Computed values

1. a 5-layer stack of BN in Ab Ca Ab Ca Ac stacking, sites lettered from the bottom, anions in capitals: HSE06 on r²SCAN+rVV10 geometries (remark: not checked against measurements) average electrostatic potential at the atoms of layer 2 relative to those of layer 1 (layers numbered from the bottom) -87.8 mV, average electrostatic potential at the atoms of layer 3 relative to those of layer 2 (layers numbered from the bottom) 111.1 mV, average electrostatic potential at the atoms of layer 4 relative to those of layer 3 (layers numbered from the bottom) -112.2 mV, average electrostatic potential at the atoms of layer 5 relative to those of layer 4 (layers numbered from the bottom) -23.4 mV
2. a 5-layer stack of WSe2 in AbA BcB AbA BcB CaC stacking, sites lettered from the bottom, anions in capitals: rev-vdW-DF2 (remark: not checked against measurements) average electrostatic potential at the atoms of layer 2 relative to those of layer 1 (layers numbered from the bottom) -40.8 mV, average electrostatic potential at the atoms of layer 3 relative to those of layer 2 (layers numbered from the bottom) 50.1 mV, average electrostatic potential at the atoms of layer 4 relative to those of layer 3 (layers numbered from the bottom) -52.1 mV, average electrostatic potential at the atoms of layer 5 relative to those of layer 4 (layers numbered from the bottom) -61.9 mV
3. 5-layer stack of MoS2 in AbA BcB CbC BaB AcA stacking, stacking notation starts at the bottom, capitals mark anions: optB86b-vdW (remark: not checked against measurements) average electrostatic potential at the atoms of layer 2 relative to those of layer 1 (layers numbered from the bottom) -50.4 mV, average electrostatic potential at the atoms of layer 3 relative to those of layer 2 (layers numbered from the bottom) -1.1 mV, average electrostatic potential at the atoms of layer 4 relative to those of layer 3 (layers numbered from the bottom) -58.2 mV, average electrostatic potential at the atoms of layer 5 relative to those of layer 4 (layers numbered from the bottom) -66.6 mV
4. 4-layer stack of H-MoTe2 in AbA CaC BcB CbC stacking, stacking notation starts at the bottom, capitals mark anions: rev-vdW-DF2 with spin-orbit coupling (remark: not checked against measurements) average electrostatic potential at the atoms of layer 2 relative to those of layer 1 (layers numbered from the bottom) 65.5 mV, average electrostatic potential at the atoms of layer 3 relative to those of layer 2 (layers numbered from the bottom) 57.7 mV, average electrostatic potential at the atoms of layer 4 relative to those of layer 3 (layers numbered from the bottom) -6.5 mV
5. 3-layer WS2 with AbA BcB CbC stacking, stacking notation starts at the bottom, capitals mark anions: LDA (remark: not checked against measurements) average electrostatic potential at the atoms of layer 2 relative to those of layer 1 (layers numbered from the bottom) -66.5 mV, average electrostatic potential at the atoms of layer 3 relative to those of layer 2 (layers numbered from the bottom) -13.0 mV
6. 4-layer stack of InSe in AbbA BccB CaaC AccA stacking, stacking notation starts at the bottom, capitals mark anions: optB86b-vdW (remark: not checked against measurements) average electrostatic potential at the atoms of layer 2 relative to those of layer 1 (layers numbered from the bottom) 10.7 mV, average electrostatic potential at the atoms of layer 3 relative to those of layer 2 (layers numbered from the bottom) -10.2 mV, average electrostatic potential at the atoms of layer 4 relative to those of layer 3 (layers numbered from the bottom) -18.5 mV
7. a 4-layer stack of MoSe2 in AbA BaB AcA CaC stacking, sites lettered from the bottom, anions in capitals: r²SCAN+rVV10 (remark: not checked against measurements) average electrostatic potential at the atoms of layer 2 relative to those of layer 1 (layers numbered from the bottom) 7.0 mV, charge transfer (CT) in electrons from lower layer 1 to upper layer 2 -0.10 ×10¹² cm⁻², average electrostatic potential at the atoms of layer 3 relative to those of layer 2 (layers numbered from the bottom) -47.8 mV, charge transfer (CT) in electrons from lower layer 2 to upper layer 3 1.52 ×10¹² cm⁻², average electrostatic potential at the atoms of layer 4 relative to those of layer 3 (layers numbered from the bottom) -8.7 mV, charge transfer (CT) in electrons from lower layer 3 to upper layer 4 0.08 ×10¹² cm⁻²